Calculated properties

Task: estimate the r²SCAN result for Mn at the Rh(111)/3C-SiC(111) coincidence interface with Si-terminated SiC (interfacial solute density of one atom per 0.75 nm², 4:3 surface cells in coincidence at 30°, SiC side strained by 0.7% and 0.7%) (remark: not checked against measurements; an idealized interface, with no sites tried inside the SiC).
Answer: minimum segregation energy over all sites, relative to a substitutional site in bulk Rh (negative if bound) -0.18 eV

Task: estimate the transition-state theory on rev-vdW-DF2//r2SCAN+rVV10 result for the reaction HfCp(NMe2)3 → C11H22HfN3* + H* (by C-H scission; HfCp(NMe2)3 = (cyclopentadienyl)tris(dimethylamido)hafnium) at a full inhibitor layer of pyridine (bound by pyridine → pyridine*; 2.5 per nm²), less one molecule per cell, on bare Ru(0001) (1.57 nm² cell, gas at 10 Pa) (remark: not checked against measurements; assumes that the H is carried off; with estimated vibrations).
Answer: lg(r_net / s⁻¹) per site, competing pathways excluded, T = 150 °C 4.1, lg(r_net / s⁻¹) per site, competing pathways excluded, T = 250 °C 3.8 and lg(r_net / s⁻¹) per site, competing pathways excluded, T = 350 °C 2.5

Q: What does r²SCAN give for a Cu interstitial defect in zincblende Si0.5Ge0.5 [No. 216] (ordered phase of the alloy, minimum-energy defect configuration at each q) (remark: not checked against measurements)?
A: The ε(+1/0) − E_v is 0.57 eV, the pressure coefficient of the energy separation from the VBM up to the (+1/0) level is -3 meV/GPa and the d(E_C − E_T)/dp, +1/0 level is -15 meV/GPa.

Task: estimate the B2GP-PLYP-D3(BJ)//ωB97X-D3(BJ) result for gaseous GeFI (name: fluoroiodogermylene) (remark: not checked against measurements; probably a little low, as the bonds to iodine come out too short).
Answer: EA_vert 1.12 eV and vertical electron detachment energy of the anion 1.50 eV

Task: estimate the rev-vdW-DF2 result for Hf(NH)I adsorbed on Hf/N-terminated HfN(100) (remark: the program warned about an electronic state).
Answer: length of the N–H bond in the adsorbed state 1.02 Å

Q: What does HSE06 (partly with r2SCAN force constants) + T-matrix and Boltzmann transport give for a C substitutional on Hf in m-HfO2 (q = -4, C relaxed off-site to a vacancy–interstitial-like geometry, no electron–phonon scattering, defect density 1e20 cm⁻³, isotropic average) (remark: the same calculation in r2SCAN missed its lab check on dopants that give free carriers; the defect's scattering is probably a little low; the host's anharmonic force constants fit less well than usual)?
A: The lattice thermal conductivity suppression (1 − κ_L/κ_L,0) at room temperature is 35 % and the increase in thermal resistivity at room temperature is 41 m K/kW.

Q: What does r2SCAN+rVV10 give for NaCl-type AlN with 4.17% Be and 4.17% Hf substitution on the cation sublattice (σ = 0, single SQS configuration, Al44Be2Hf2N48) (remark: this method missed its lab check)?
A: The ΔE relative to wurtzite is 298.8 meV per formula unit.

Q: What does r2SCAN on r2SCAN+rVV10 geometries give for an O atom (bonded to C and Si) of intact adsorbed Si(OEt)4 on bare Mo(110) surface (areal coverage of 0.89 per square nanometer) (remark: partly dissociated, with a bond stretched by over 18%; the hole is probably overscreened in this small cell)?
A: The Bader atomic charge q(O) in the core-hole final state, hole charge counted is -0.80 e and the Bader electrons gained by the adsorbate upon core-hole creation (overestimates the charge transfer) is 0.61.